tetragonal Cs₃LaI₆ [#84] by HSE06 hybrid DFT → calculated energy band gap 4.23 eV
orthorhombic AgNbO₃ [#63] by r2SCAN meta-GGA → calculated energy band gap 1.41 eV [experiment: AgNbO3 (perovskite): band gap = 2.7 eV (approximate value)]